First-principles data

According to r2SCAN, Ba4SSe3 [P4/mmm] has a calculated band gap of 2.4 eV. According to HSE06, Sr₂Ir₂GaGe [P4mm, tetragonal] has a density of states within about 0.2 eV of the Fermi level of 0.416 states/eV per atom. At the PET-MAD-S 1.6 (machine-learned potential) level, InAlSb₂ [P3m1, trigonal] shows a highest zone-centre vibration of the computed cell of 308.4 cm⁻¹. According to PBEsol, In₂AlGa₃N₆ [P1, triclinic] has a hole mass (harmonic mean over directions) of 0.333 m_e, a shear modulus (Hill average) of 85.61 GPa, a Young's modulus (Hill average) of 220.0 GPa, a Poisson's ratio (Hill average) of 0.285 and a Vickers hardness (empirical estimate) of 12.93 GPa.